- regular near-interface Si-Si bond in SiO₂/Si(001) after H addition (model 3), 1.6 Å deep in Si, measured from interface 1: HISS (remark: one site in one model; shallow levels aren't counted; the passivant doesn't stay bonded at the defect; the defect moves or rebonds away from this site) equilibrium charge state at EF = E_VBM of Si 1 e, stable charge state at the Si CBM -1 e